DFT results

Compound  Case  Functional  Remark  Isotropic ¹¹⁹Sn hyperfine coupling a [MHz]  Axial ¹¹⁹Sn hyperfine coupling b (A∥ = a + 2b) [MHz]
cassiterite (stannic oxide)  Zn_Sn-Ga_Sn associate, charge -2, spin 1/2, about Cs symmetry, nucleus: Sn with 6 O at 1.99 to 2.11 Å, 3.71 Å from the atom with the most spin  HSE  the isotropic part lacks core polarization  8.72  -0.47